Simulation summary

[CCSD(T)//ωB97X-D3(BJ)] gas-phase ion-pair formation e⁻ + Ga(allyl)2 → Ga(allyl)⁺ + allyl⁻ + e⁻ (remark: not checked against measurements): thermochemical threshold energy at 0 K = 7.52 eV
[r2SCAN-D4//ωB97X-D3(BJ)] dissociative (e,2e) ionization of gas-phase SO(OH) to OH⁺ and neutral SO (remark: not checked against measurements): thermochemical threshold energy at 0 K = 15.81 eV
[ωB97M-V//ωB97X-D3(BJ)] the gas-phase dissociative ionization e⁻ + InF3(CO) → InF2(CO)⁺ + F + 2 e⁻ (remark: not checked against measurements): thermochemical threshold energy at 0 K = 12.83 eV
[PBE0-D3(BJ)//ωB97X-D3(BJ)] gas-phase DEA pathway of Sb(NH2)3 with Sb(NH2)2⁻ as the ionic fragment and NH2 as the neutral fragment (remark: not checked against measurements): thermochemical threshold energy at 0 K = 1.98 eV